## hafnium zirconate (HfZrO₄) [Pc, #7], Ta at the Hf position, net spin 0 μB at charge -3 and 1 μB at charge -4
r2SCAN meta-GGA results
remark: one charge would lose its carrier to a band; the host also self-traps holes; such energies were too low in their lab check
E_em for hole capture at q = -4 (vertical, if radiative): 3.53 eV

## alpha-Al2O3 [R-3c], N on O's site next to a vacancy of O, net spin 0 μB at charge +3 and 1 μB at charge +2, in a metastable form at charge +3
r2SCAN meta-GGA results
remark: one charge would lose its carrier to a band; such energies were too low in their lab check
vertical emission energy for radiative electron capture at charge state +3: 2.86 eV
vertical optical ionization energy, hole to the valence band, initial charge state +3: 4.29 eV

## beta-Si3N4 [P63/m], Ti on Si's site next to a vacancy of N, on the N site with 3 Si neighbours at a mean 1.73 Å, net spin 1 μB at charge 0 and 0 μB at charge -1
HSE06 hybrid DFT results
remark: such energies were too low in their lab check
vertical emission energy for radiative electron capture at charge state 0: 2.04 eV
vertical photoionization energy for electron emission from charge state -1: 3.78 eV
E_em for hole capture at q = -1 (vertical, if radiative): 1.99 eV
vertical optical ionization energy, hole to the valence band, initial charge state 0: 3.72 eV

## monoclinic hafnium dioxide [P2₁/c, #14], oxygen divacancy, on the O site with 3 Hf neighbours at a mean 2.08 Å and the O site with 3 Hf neighbours at a mean 2.08 Å, net spin 1 μB at charge +3 and 0 μB at charge +2
HSE06 hybrid DFT results
remark: the pair isn't bound at some charges; such energies were too low in their lab check
vertical emission energy for radiative electron capture at charge state +3: 1.38 eV
vertical photoionization energy for electron emission from charge state +2: 3.28 eV

## InGaZnO4 [P2/m], Sn on Ga's site next to a vacancy of In, with its cations ordered, on the In site with 6 O neighbours at a mean 2.19 Å, net spin 2 μB at charge +2 and 1 μB at charge +1
DD-r²SCAN results
remark: the same atoms are lower as another defect; such values missed their lab check
vertical emission energy for radiative electron capture at charge state +2: 1.51 eV
vertical photoionization energy for electron emission from charge state +1: 3.96 eV
E_em for hole capture at q = +1 (vertical, if radiative): 0.12 eV
vertical optical ionization energy, hole to the valence band, initial charge state +2: 2.57 eV

## quartz (silicon dioxide) [P3₂21, #154], Zr at the Si position complexed with an O self-interstitial, net spin 1 μB at charge -1 and 0 μB at charge -2, in a metastable form at charge -1
HISS results
remark: such values missed their lab check
vertical emission energy for radiative electron capture at charge state -1: 1.98 eV
vertical photoionization energy for electron emission from charge state -2: 6.13 eV
E_em for hole capture at q = -2 (vertical, if radiative): 2.85 eV
vertical optical ionization energy, hole to the valence band, initial charge state -1: 6.99 eV

## wurtzite gallium(III) nitride [P6₃mc, #186], Al at the Ga position complexed with Be at the Ga position, net spin 1 μB at charge 0 and 0 μB at charge -1
HSE06 hybrid DFT results
remark: such energies were too low in their lab check
vertical emission energy for radiative electron capture at charge state 0: 1.59 eV
vertical optical ionization energy, hole to the valence band, initial charge state 0: 1.62 eV

## 4H-SiC [P63mc], C on Si's site next to interstitial F, on the hexagonal site of Si, net spin 0 μB at charge +1 and 1 μB at charge 0
HSE06 hybrid DFT results
remark: one charge is never the lowest (negative U); such energies were too low in their lab check
vertical emission energy for radiative electron capture at charge state +1: 0.62 eV
vertical photoionization energy for electron emission from charge state 0: 1.85 eV
E_em for hole capture at q = 0 (vertical, if radiative): 1.29 eV
vertical optical ionization energy, hole to the valence band, initial charge state +1: 2.52 eV

## rutile SnO2 [P42/mnm], In on Sn's site, net spin 1 μB at charge 0 and 0 μB at charge -1
HSE06 hybrid DFT results
remark: such energies were too low in their lab check
vertical emission energy for radiative electron capture at charge state 0: 1.06 eV
vertical optical ionization energy, hole to the valence band, initial charge state 0: 1.80 eV

## zinc-blende indium(III) phosphide [F-43m, #216], Mo at the In position, net spin 2 μB at charge +1 and 1 μB at charge 0
DD-r²SCAN results
remark: such values missed their lab check
vertical emission energy for radiative electron capture at charge state +1: 0.24 eV
vertical photoionization energy for electron emission from charge state 0: 0.43 eV
E_em for hole capture at q = 0 (vertical, if radiative): 1.05 eV
vertical optical ionization energy, hole to the valence band, initial charge state +1: 1.24 eV

## CuAu-I ordered GaInAs₂, As on the Ga site, net spin 0 μB at charge +2 and 1 μB at charge +1
HSE06 hybrid DFT results
remark: such energies were too low in their lab check
vertical emission energy for radiative electron capture at charge state +2: 0.18 eV
vertical photoionization energy for electron emission from charge state +1: 0.52 eV
E_em for hole capture at q = +1 (vertical, if radiative): 0.11 eV
vertical optical ionization energy, hole to the valence band, initial charge state +2: 0.45 eV

## zinc-blende GaP [F-43m], vacancy of Ga, net spin 3 μB at charge 0 and 2 μB at charge -1
HSE06 hybrid DFT results
remark: the spin is unsure; such energies were too low in their lab check
vertical emission energy for radiative electron capture at charge state 0: 1.45 eV
vertical photoionization energy for electron emission from charge state -1: 1.97 eV
E_em for hole capture at q = -1 (vertical, if radiative): 0.29 eV
vertical optical ionization energy, hole to the valence band, initial charge state 0: 0.80 eV

## rutile titania, O vacancy, net spin 1 μB at charge +1 and 2 μB at charge 0
HISS results
remark: depends on the cell's size; the host also self-traps holes; such values missed their lab check
E_em for hole capture at q = 0 (vertical, if radiative): 2.32 eV

## carbon (C) [Fd-3m, #227], B-vacancy complex, net spin 0 μB at charge +1 and 1 μB at charge 0
HISS results
remark: such values missed their lab check
vertical emission energy for radiative electron capture at charge state +1: 5.08 eV
vertical photoionization energy for electron emission from charge state 0: 5.30 eV
E_em for hole capture at q = 0 (vertical, if radiative): 0.71 eV
vertical optical ionization energy, hole to the valence band, initial charge state +1: 0.94 eV

## zinc-blende GaAs [F-43m], vacancy of Ga next to interstitial H, net spin 2 μB at charge 0 and 1 μB at charge -1
HISS results
remark: the spin is unsure; such values missed their lab check
vertical emission energy for radiative electron capture at charge state 0: 1.02 eV
vertical photoionization energy for electron emission from charge state -1: 1.61 eV
E_em for hole capture at q = -1 (vertical, if radiative): 0.11 eV
vertical optical ionization energy, hole to the valence band, initial charge state 0: 0.70 eV

## β-gallia [C2/m, #12], vanadium at the Ga position, on the Ga site with 4 O neighbours at a mean 1.84 Å, net spin 0 μB at charge +2 and 1 μB at charge +1, in a metastable form at charge +1
r2SCAN meta-GGA results
remark: such energies were too low in their lab check
vertical emission energy for radiative electron capture at charge state +2: 0.37 eV
vertical photoionization energy for electron emission from charge state +1: 2.67 eV